compound, symmetry, functional, remark, result
Cs2 Mn1 Se2, Ibam, HSE06 hybrid DFT, -, calculated E_g^dir 2.43 eV
Hf2 O6 Th1, C2/m, HSE06 hybrid DFT, -, calculated E_g^dir 6.74 eV
Ho2 S2 Se1, C2/c, HSE06 hybrid DFT, 4f levels left out, calculated E_g^dir 3.36 eV; calculated band gap in the presence of spin-orbit coupling 3.01 eV
NaF2, Pnnm, HSE06 hybrid DFT, -, calculated E_g^dir 4.38 eV
ordered Mg0.5Cd0.5BeS2, C2221, HSE06 hybrid DFT, -, calculated E_g^dir 4.01 eV
Mg4 N2 O1, R3m, HSE06 hybrid DFT, -, calculated E_g^dir 2.19 eV
Mg1 N2 W1, R3m, HSE06 hybrid DFT, -, calculated E_g^dir 2.53 eV; calculated band gap in the presence of spin-orbit coupling 1.57 eV
K1 Sc1 Te2, I4/mcm, HSE06 hybrid DFT, -, calculated E_g^dir 2.09 eV; calculated band gap in the presence of spin-orbit coupling 2.04 eV